We ran DFT (r2SCAN) on an Al atom occupying a Ga lattice site neighboring the O vacancy in Ga1 In1 O4 Zn1 (P2/m) (row-ordered Ga/Zn, charge state 0, at the O site coordinated by 2 Ga (1.88–2.15 Å) and 2 Zn (1.97 Å)) (remark: such values missed their lab check, which had only other elements) and found that its initial-state Ga 2p binding-energy shift from the perfect crystal (one atom 2.2 Å from the defect's centre) is 0.18 eV, its initial-state Zn 2p binding-energy shift from the perfect crystal (mean over 2 atoms 2.3 Å from the defect's centre) is 0.84 eV and its initial-state Ga 2p binding-energy shift from the perfect crystal (mean over 2 atoms 3.4 Å from the defect's centre) is 0.11 eV.

When a Zn atom (bonded to 4 O; 2.82 Å from the defect) at interstitial H (charge -1; as a hydroxyl; nearest metals Zn at 2.5 Å, Zn at 2.7 Å, Zn at 2.8 Å, Ga at 2.9 Å and Ga at 3.0 Å) in amorphous Ga-Zn oxide (Ga:Zn = 1:2) is calculated with DFT (r2SCAN) (remark: such values missed their lab check; a learned potential made the glass; it may ionize in a larger cell; metals trap two of the electrons, and in HSE06 such forms are almost never as stable as charge +1), the quadrupole coupling C_Q of ⁶⁷Zn is -25.9 MHz and the field-gradient asymmetry η is 0.57.

We ran harmonic transition-state theory on RPBE//rev-vdW-DF2 on the reaction Ru(EtCp)(dmpd)* → Ru(cyclo[C(CHCH3)CHCHCHCH])(dmpd)* + H* on Ru(0001) precovered with 3.8 NH per nm² (1.59 nm² cell, dmpd: 2,4-dimethylpentadienyl) (remark: may be too fast, as any rise to the separated fragments isn't counted; the reactant is unbound in this method, so this means little) and found that its log10 of the forward rate constant in s⁻¹ (200 °C) is 4.7, its log10 of the forward rate constant in s⁻¹ (300 °C) is 6.2 and its log10 of the forward rate constant in s⁻¹ (400 °C) is 7.2.

We ran ωB97M-V/SMD//B3LYP-D4 with no outer waters on aqueous-phase [Cu(C$_3$H$_4$N$_2$)$_2$]+ (linear, singlet, ligand bound by 2 ring N, protonated at ring N ×2; ligand, in any protonation state: imidazole) and found that its Wiberg bond order from Cu to the ligand's ring N is 0.28.

We ran HSE06-D3(BJ)//r²SCAN+rVV10 on the reaction [C2H3O2]* + HfCl4 → Cl* + [C2H3O2]HfCl3 at a full inhibitor layer of acetic acid (bound by AcOH + OH* → C2H3O2* + H2O; 3.4 per nm²) on amorphous SiO2 with 4.1 OH per nm² (1.45 nm² cell) (remark: not checked against measurements; an unconfirmed saddle; one patch of a glass that a learned potential made; the slab has a lower form) and found that its transition-state energy (relative to the separated reactants) is -0.05 eV and its activation barrier (from the adsorbed state) is 1.33 eV.

When one Xe atom in amorphous SiO$_2$ containing one OH for every six silicon atoms (simulated as Si$_{36}$O$_{75}$H$_6$) (in the transition state at the diffusion bottleneck of one model cell, within a ring of 10 silicon and 10 oxygen atoms, centred 1.85 Å from the nearest atom of the undistorted glass, with a closest contact of 2.86 Å between Xe and H) is calculated with r²SCAN+rVV10 (remark: the glass is a bond-switching model), the harmonic wavenumber of the guest with the glass held still (highest mode) is 150 cm-1 and the harmonic wavenumber of the guest with the glass held still (2nd highest mode) is 80 cm-1.

We ran HSE06 on r²SCAN geometries on the (111) lamella of four hexagonal-stacked layers in Al1 N1 (F-43m) (both interfaces combined, period 55 Å) (remark: not checked against measurements) and found that its theoretical band gap narrowing is 0.414 eV, its valence band edge relative to the perfect crystal's is 0.294 eV, its conduction band edge relative to the perfect crystal's is -0.121 eV and its theoretical band gap without the fault is 4.544 eV.

When a C atom occupying an Al lattice site neighboring a C atom occupying an Al lattice site in alpha-Al$_2$O$_3$ (charge -4, C1 symmetry, local vibrational mode: the 3rd highest of 5, mainly a stretch of O-C) is calculated with DFT (r2SCAN) (remark: its lab check passed, but had no case like this), the isotope shift of the harmonic wavenumber (¹³C in place of ¹²C at both of the defect's C) is -23.8 cm-1 and the isotope shift of the harmonic wavenumber (¹⁸O in place of ¹⁶O at an O 1.36 Å from the defect's C) is -18.7 cm-1.